Calculations on ZnO (P63mc) with Si on 6.25% of the Zn sites (2.6×10²¹ cm⁻³) (periodic array of neutral dopants, at the undoped r2SCAN lattice, no spin-orbit coupling) with HSE06 on r2SCAN geometries (remark: this method missed its lab check) yield an electron optical mass of 0.658 m₀ and an ω_p (unscreened) of 3.33 eV.